Calculated properties

monoclinic Hf2Nb3Te4 (space group Cm) / optPBE-vdW (remark: doubtful: it includes the strain energy of another functional's geometry) / ΔH_f -0.5 eV/atom
orthorhombic Ag3In2 (space group Fddd) / AM05 (remark: doubtful: it includes the strain energy of another functional's geometry) / ΔH_f 0.0 eV/atom
tetragonal TiCoPtAl (space group P4222) / HSE / ΔH_f -0.6 eV/atom
tetragonal BaRuPF (space group P4/nmm) / DFT-LDA (remark: doubtful: it includes the strain energy of another functional's geometry) / ΔH_f -2.1 eV/atom
tetragonal ScTiAg4 (space group P4/mmm) / PET-OMat-S (machine-learned potential) / ΔH_f -0.1 eV/atom
Cd3PtGa3Ge2 (space group P-62m) / SCAN+rVV10 / ΔH_f -0.1 eV/atom
HfAg3 (space group P4/nmm) / HSE (remark: doubtful: it includes the strain energy of another functional's geometry) / ΔH_f 0.0 eV/atom
orthorhombic Sc2MnNi2 (space group Immm) / DFT-LDA (remark: not the ground state; doubtful: it includes the strain energy of another functional's geometry) / ΔH_f -0.2 eV/atom
monoclinic CsRbAg6Se4 (space group Cm) / MS0 (remark: doubtful: it includes the strain energy of another functional's geometry) / ΔH_f -0.4 eV/atom
PtNi3Ge2Si2 (space group Pm) / GGA-PBEsol / ΔH_f -0.5 eV/atom
MnRu2Li (space group Fm-3m) / GGA-PBEsol (remark: not the ground state) / ΔH_f 0.2 eV/atom
tetragonal V7Mo (space group I4/mmm) / PET-OMat-S (machine-learned potential) / ΔH_f 0.0 eV/atom
HfZrTiO6 (space group I4mm) / MACE-MPA-0 (machine-learned potential) / ΔH_f -3.3 eV/atom
monoclinic CuGe2 (space group C2/m) / HSE (remark: doubtful: it includes the strain energy of another functional's geometry) / ΔH_f 0.3 eV/atom
cubic CrFe3 (space group Pm-3n) / PET-OMat-S (machine-learned potential) / ΔH_f 0.1 eV/atom
tetragonal MgZnGaAl2 (space group I4mm) / DFT-LDA (remark: doubtful: it includes the strain energy of another functional's geometry) / ΔH_f -0.1 eV/atom
V6RuPd (space group Pm-3) / RPA@r2SCAN / ΔH_f -0.2 eV/atom
monoclinic Bi2Te3O10 (space group C2/c) / r²SCAN / ΔH_f -1.2 eV/atom
tetragonal ordered Mg3In0.5Al0.5 (space group P4/mmm) / DFT-LDA (remark: doubtful: it includes the strain energy of another functional's geometry) / ΔH_f -0.1 eV/atom
hexagonal TmZnSn (space group P63/mmc) / MACE-MPA-0 (machine-learned potential) / ΔH_f -0.5 eV/atom
tetragonal MgAu2F8 (space group I422) / r²SCAN / ΔH_f -1.9 eV/atom
BeCdSeTe (space group P-4m2) / PET-OMat-S (machine-learned potential) / ΔH_f -0.5 eV/atom
rhombohedral Ca2LaAg2Ga7 (space group R-3m) / GGA-PBEsol / ΔH_f -0.5 eV/atom
trigonal CsWSO6 (space group P312) / mBEEF (remark: doubtful: it includes the strain energy of another functional's geometry) / ΔH_f -1.6 eV/atom
monoclinic C4H6S (space group C2/c) / vdW-DF-cx (remark: doubtful: it includes the strain energy of another functional's geometry) / ΔH_f 0.1 eV/atom
cubic AgSn (space group Pm-3m) / DFT-LDA / ΔH_f 0.1 eV/atom
trigonal Ni2Au2In5Bi (space group P3m1) / SevenNet-l3i5 (machine-learned potential) (remark: doubtful: it relaxed to a cell whose proportions differ from the given one's by over 8%) / ΔH_f -0.1 eV/atom
orthorhombic MnCo2Al2Ga2 (space group Fmm2) / GGA-PBEsol / ΔH_f -0.4 eV/atom
CsTaCl6 (space group F-43m) / SCAN / ΔH_f -1.8 eV/atom [expt.: CsTaCl6 (phase not stated): formation enthalpy -1410 kJ/mol (single crystal, 298 K)]
tetragonal Pb2HfNbSe6 (space group P4/mmm) / HSE (remark: doubtful: it includes the strain energy of another functional's geometry) / ΔH_f -0.6 eV/atom
cubic Cd6Si2NF (space group Fm-3m) / GGA-PBEsol / ΔH_f 0.3 eV/atom
monoclinic BaAu2Pb2 (space group P21/m) / r2SCAN+rVV10 (remark: doubtful: it includes the strain energy of another functional's geometry) / ΔH_f -0.5 eV/atom